formula & symmetry & method & result \\
\hline
MnRh3As4 & Pm & DFT (r2SCAN) & elastic constant C$_{46}$ -2.6 GPa \\
tetragonal BaCu$_5$AgP$_2$ & P4/mmm & DFT (r2SCAN) & average volume per atom 16.8 Å^3/atom \\
triclinic BaAgCu$_2$Cl$_6$ & P-1 & r2SCAN+U+rVV10 & unscreened plasma frequency 0.68 eV; r.m.s. Fermi speed 1.01 ×10⁵ m/s; ρ·λ 133 ×10⁻¹⁶ Ω m²; lowest Drude plasma frequency 0.30 eV; Drude plasma energy (maximum over directions) 1.07 eV; product of resistivity and electron mean free path along the most favourable axis 64.8 ×10⁻¹⁶ Ω m² \\
monoclinic La$_3$Co$_2$Ga$_3$ & C2/m & DFT (r2SCAN) & electronic DOS at the Fermi energy 0.50 per eV per atom \\
monoclinic C$_{13}$SbN$_2$H$_{11}$Br$_2$ & Cm & r2SCAN+rVV10 shifted to the HSE06 gap & static refractive index n(0) 1.98; optical dielectric constant 3.90; index of refraction at 589 nm 2.08; long-wavelength birefringence 0.556; Δn(589 nm) 0.673; V$_d$ 10 \\
cubic ThMgIr$_4$ & F-43m & DFT (r2SCAN) & unscreened plasma frequency 2.42 eV; r.m.s. Fermi speed 2.60 ×10⁵ m/s; ρ·λ 25.5 ×10⁻¹⁶ Ω m² \\
cubic ZnInGa & F-43m & DFT (r2SCAN) & avg. Bader charge (Zn) -0.20 e; avg. Bader charge (In) 0.24 e; avg. Bader charge (Ga) -0.04 e \\
monoclinic CaAg$_4$Cl$_6$ & Cm & r2SCAN+rVV10 & ΔE$_f$ -1.18 eV atom⁻¹ \\
rhombohedral FrTl(SeO$_4$)$_2$ & R-3 & DFT (r2SCAN) & E$_{hull}$ 0.0 meV/atom; density 5.41 g/cm^3; heat of formation with spin-orbit effects included -0.955 eV atom⁻¹ \\
hexagonal MgRhB & P6$_2$22 & DFT (r2SCAN) & imaginary part of the interband dielectric function at 3 eV 13; imaginary part of the interband dielectric function at 5 eV 9.2 \\
rhombohedral HgIn$_2$NpI$_6$ & R3 & r2SCAN+U & magnitude of the Np spin magnetic moment with spin-orbit coupling 3.06 μ_B \\
triclinic Gd(NH$_3$)Br$_3$ & P-1 & r2SCAN+rVV10 & net magnetization 0.00 μB per atom \\
La2MgNi3P4 & P-4m2 & DFT (r2SCAN) & ΔE$_f$ -1.04 eV atom⁻¹ \\
MgPd9In2 & P4/mmm & DFT (r2SCAN) & elastic constant C$_{11}$ 175 GPa; elastic constant C$_{12}$ 145 GPa; elastic constant C$_{13}$ 144 GPa; elastic constant C$_{33}$ 173 GPa; elastic constant C$_{44}$ 67.6 GPa; elastic constant C$_{66}$ 67.7 GPa \\
Rb4Ag3F10 & I4/mmm & DFT (r2SCAN) & logarithmic derivative of the magnetic moment with respect to volume 1.36; bulk modulus 53.9 GPa \\
cubic Lu$_3$TlC & Pm-3m & DFT (r2SCAN) & principal EFG component V$_{zz}$ at the Lu site -53.4 ×10²¹ V/m²; electric field gradient asymmetry η at the lutetium nucleus 0.00; Lu quadrupolar coupling constant C$_Q$ (absolute value) 4505 MHz; highest zero-field quadrupole resonance frequency of the Lu nuclei 965 MHz; principal EFG component V$_{zz}$ at the Tl site 0.00 ×10²¹ V/m²; principal EFG component V$_{zz}$ at the C site 0.00 ×10²¹ V/m² \\
monoclinic KIrCl$_4$ & C2/c & r2SCAN+rVV10 & E$_{hull}$ 64 meV/atom; E$_{coh}$ 3.53 eV atom⁻¹; density 3.60 g/cm^3; heat of formation with spin-orbit effects included -1.239 eV atom⁻¹ \\
monoclinic Bi$_3$O$_3$(PO$_4$) & C2/m & r2SCAN with spin–orbit coupling & valence-band spin splitting Δ$_v$ 0.00 meV; linear-in-k valence-band spin-splitting parameter 0.00 eV Å; spin splitting of the conduction band 0.00 meV; spin-splitting coefficient α$_{CB}$ 0.00 eV Å \\
tetragonal NiPtGa$_4$ & P4/mmm & DFT (r2SCAN) & imaginary part of the interband dielectric function at 3 eV 15; imaginary part of the interband dielectric function at 5 eV 5.4 \\
tetragonal NiZnGa$_4$ & I4/mcm & DFT (r2SCAN) & worst-axis resistivity scaling figure of merit ρ$_0$ × λ 14.9 ×10⁻¹⁶ Ω m² \\
CuZnPu2O8 & Cmmm & DFT (r2SCAN) & ΔE$_f$ -2.13 eV atom⁻¹ \\
rhombohedral AcAg(SeO$_3$)$_2$ & R-3 & DFT (r2SCAN) & E$_{hull}$ 77 meV/atom; E$_{coh}$ 4.40 eV atom⁻¹; density 5.92 g/cm^3; heat of formation with spin-orbit effects included -1.544 eV atom⁻¹ \\
tetragonal Zr$_3$CoRu$_2$ & P4/mmm & DFT (r2SCAN) & perceptual lightness L* 76; a* (CIELAB colour) 0.00; yellowness (b*) 0.00; C*$_{ab}$ 0.00 \\
rhombohedral La$_8$As$_3$TeSe$_4$ & R-3m & r2SCAN+rVV10 & volume-normalised absorption cross-section of a small spherical particle in water over 400–700 nm 10 μm²/μm³; volume-normalised absorption cross-section of a small spherical particle in water over 700–1350 nm 25 μm²/μm³ \\